We ran DFT (r2SCAN) on tetragonal NiPt9Al2 (P4/mmm) and found that its resistivity times mean free path along worst axis is 12.9 ×10⁻¹⁶ Ω m² and its spin polarisation of current is 23 %.